Calculated properties

Q: What does r²SCAN give for Al3Cu4PtNi2 in P3m1 (P = 4 GPa)?
A: The lattice constant a is 3.985 angstrom, the lattice constant c is 9.792 angstrom, the crystallographic density D_x is 7.987 g/cc, the avg. NN distance r_NN is 2.375 angstrom, the minimum first-shell distance around Pt is 2.529 angstrom and the maximum first-shell bond length around platinum is 2.892 angstrom.

Task: estimate the r²SCAN result for NbGeO4 in Cmmm ((001) in-plane biaxial strain of +2%).
Answer: lattice constant a 6.677 angstrom, b-axis lattice constant 6.788 angstrom, lattice constant c 2.867 angstrom, crystallographic density D_x 5.867 g/cc, avg. NN distance r_NN 1.940 angstrom and minimum first-shell distance around Nb 2.060 angstrom